compound  case  method  remark  average length of the stretching bonds [Å]
amorphous SiO2 with 4.1 OH per nm²  band of the Si-O stretch of OH bonded to Si (the 3rd highest in wavenumber of 3 such; 2 modes per cell) at the reacting site after the step O-SiHCl2* + H2O → O-SiHCl(OH)* + HCl (earlier: SiHCl3 binds at O-H and loses Cl as HCl), 1.5 nm² cell  PBEsol  one small patch, and a learned potential made the glass; the product may have lower forms  1.633